First-principles data

Within ωB97M-V/SMD//B3LYP-D4, the second intermediate in the aqueous cleavage of the Hf-N bond of HfF3-NHHf(OH)3 (a cluster model of the oxidised surface of a nitride of Hf) by HF2⁻ (3 further explicit waters, etchant at 1 mol/L, a path on which the metal first binds the new group; at this point: with the bond whole and a new group other than water on the metal) is found to have a Wiberg bond index of the Hf–N bond to the leaving group of 0.45, an intrinsic atomic orbital (IAO) charge on the Hf center of 1.86 e and an IAO charge on the leaving N of -1.01 e.